Calculated properties

Formula & Theory & Remark & Segregation energy referenced to the solute's lowest-energy site in bulk W (negative values favor segregation) [eV] \\
\hline
F diffusion along the Σ3 (110) twist grain boundary in bcc W & DFT-r2SCAN & this method missed its lab check & -1.07 \\